DFT results

Q: What does rSCAN give for ScAl6GaN8 in P3m1 (+3.6% axial strain in the [0001] direction)?
A: The onset of strong absorption (10 per μm) is 4.181 eV, the reflectance at 589 nm is 14.74 %, the refractive index at 589 nm is 2.246, the extinction coefficient at 589 nm is 0.000, the refractive index at 193 nm is 2.703 and the extinction coefficient at 193 nm is 0.738.

Task: estimate the M11 result for Ag2CdSnTe4 in I-42m.
Answer: onset of strong absorption (10 per μm) 4.615 eV, reflectance at 589 nm 16.42 %, refractive index at 589 nm 2.363, extinction coefficient at 589 nm 0.000, refractive index at 193 nm 2.515 and extinction coefficient at 193 nm 0.861